Simulation summary

Calculations on an O atom (bonded to 1 Ga and 2 Zn; 2.87 Å from the defect) at an O vacancy holding one H (charge -1; as H on metal; the missing O was bonded to 1 Ga and 2 Zn; nearest metals Zn at 1.6 Å, Ga at 1.7 Å, Zn at 2.1 Å, Zn at 3.2 Å and Ga at 3.3 Å) in amorphous In-Ga-Zn oxide (In:Ga:Zn = 1:1:2) with LAK on r2SCAN geometries (remark: such values missed their lab check; a learned potential made the glass; it may ionize in a larger cell; metals trap two of the electrons, and in HSE06 such forms are almost never as stable as charge +1) yield a ¹⁷O QCC (C_Q) of 3.54 MHz.
Calculations on an O atom (bonded to 3 In and 1 Ga; 3.51 Å from the defect) at interstitial H (charge -1; as H on metal; nearest metals Ga at 1.5 Å, Ga at 2.5 Å, Ga at 2.7 Å, In at 2.9 Å and In at 3.2 Å) in a-In–Ga–Zn–O with cation ratio In:Ga:Zn = 2:3:1 with HSE06 on r2SCAN geometries (remark: such values missed their lab check; a learned potential made the glass; usually not the lowest form at this charge) yield a ¹⁷O QCC (C_Q) of 2.24 MHz.
With HSE06 on r2SCAN geometries, we obtain for an O atom (bonded to 1 In and 3 Zn at 1.94 to 2.15 Å) in amorphous In-Zn oxide (In:Zn = 1:5) (defect-free, quenched sample 4) (remark: such values missed their lab check; a learned potential made the glass) a ¹⁷O QCC (C_Q) of -3.66 MHz.
Calculations on an O atom (bonded to 4 Zn; 3.14 Å from the defect) at an O vacancy (charge 0; the missing O was bonded to 1 Ga and 2 Zn; nearest metals Zn at 1.6 Å, Zn at 1.6 Å, Ga at 2.4 Å, Zn at 2.7 Å and Zn at 2.8 Å) in amorphous Ga-Zn oxide (Ga:Zn = 1:5) with LAK on r2SCAN geometries (remark: such values missed their lab check; a learned potential made the glass) yield a ¹⁷O QCC (C_Q) of -2.36 MHz.
With r2SCAN, we obtain for an O atom (bonded to 2 Ga and 1 Zn; 2.96 Å from the defect) at an O vacancy (charge 0; the missing O was bonded to 1 In and 2 Zn; nearest metals Zn at 1.6 Å, In at 1.6 Å, Zn at 1.9 Å, Ga at 3.4 Å and Ga at 3.6 Å) in a-In–Ga–Zn–O with cation ratio In:Ga:Zn = 1:2:1 (remark: such values missed their lab check; a learned potential made the glass) a ¹⁷O QCC (C_Q) of 5.69 MHz and an asymmetry parameter η of the electric field gradient tensor of 0.22.
With HSE06 on r2SCAN geometries, we obtain for an O atom (bonded to 3 In and 1 Ga; 3.68 Å from the defect) at an O vacancy holding one H (charge -1; as H on metal; the missing O was bonded to 3 In and 1 Zn; nearest metals Zn at 1.7 Å, In at 1.9 Å, In at 2.0 Å, In at 2.4 Å and Ga at 3.7 Å) in a-In–Ga–Zn–O with cation ratio In:Ga:Zn = 2:1:1 (remark: such values missed their lab check; a learned potential made the glass; it may ionize in a larger cell; metals trap two of the electrons, and in HSE06 such forms are almost never as stable as charge +1) a ¹⁷O QCC (C_Q) of -1.97 MHz.
With HSE06 on r2SCAN geometries, we obtain for an O atom (bonded to 1 In and 2 Ga at 1.81 to 2.38 Å) in a-In–Ga–Zn–O with cation ratio In:Ga:Zn = 1:4:1 (pristine, quenched model 8) (remark: such values missed their lab check; a learned potential made the glass) a ¹⁷O QCC (C_Q) of 4.51 MHz.
With r2SCAN, we obtain for an O atom (bonded to 1 Ga and 2 Zn; 3.98 Å from the defect) at an O vacancy holding two H (charge +2; as one H on metal and a hydroxyl; the missing O was bonded to 2 Ga and 2 Zn; nearest metals Ga at 1.9 Å, Zn at 1.9 Å, Ga at 2.4 Å, Zn at 2.5 Å and Zn at 3.3 Å) in amorphous Ga-Zn-O with Ga:Zn = 2:1 (remark: such values missed their lab check; a learned potential made the glass) a ¹⁷O QCC (C_Q) of -3.32 MHz and an asymmetry parameter η of the electric field gradient tensor of 0.59.
Calculations on an O atom (bonded to 3 Ga at 1.78 to 2.03 Å) in amorphous In-Ga-O with In:Ga = 1:5 (pristine, quenched model 3) with r2SCAN (remark: such values missed their lab check; a learned potential made the glass) yield a ¹⁷O QCC (C_Q) of 4.84 MHz and an asymmetry parameter η of the electric field gradient tensor of 0.41.
With r2SCAN, we obtain for an O atom (bonded to 2 Ga and 2 Zn; 2.67 Å from the defect) at interstitial H (charge -1; as H on metal; nearest metals Zn at 1.6 Å, Zn at 1.6 Å, Ga at 2.7 Å, Ga at 3.0 Å and Ga at 3.4 Å) in amorphous Ga-Zn oxide (Ga:Zn = 1:1) (remark: such values missed their lab check; a learned potential made the glass; usually not the lowest form at this charge; includes a lasting rearrangement of the glass) a ¹⁷O QCC (C_Q) of -2.50 MHz and an asymmetry parameter η of the electric field gradient tensor of 0.34.
With r2SCAN, we obtain for an O atom (bonded to 2 In and 2 Ga at 1.83 to 2.39 Å) in amorphous InGaZnO$_4$ cooled from the melt at 3 K/ps (pristine, quenched model 6) (remark: such values missed their lab check; a learned potential made the glass) a ¹⁷O QCC (C_Q) of -3.28 MHz and an asymmetry parameter η of the electric field gradient tensor of 0.44.
Calculations on an O atom (bonded to 2 In and 2 Zn; 2.96 Å from the defect) at interstitial H (charge -1; as H on metal; nearest metals In at 1.9 Å, In at 2.0 Å, In at 2.2 Å, In at 3.0 Å and Zn at 3.3 Å) in amorphous In-Zn oxide (In:Zn = 2:1) with LAK on r2SCAN geometries (remark: such values missed their lab check; a learned potential made the glass; usually not the lowest form at this charge; includes a lasting rearrangement of the glass) yield a ¹⁷O QCC (C_Q) of -2.23 MHz.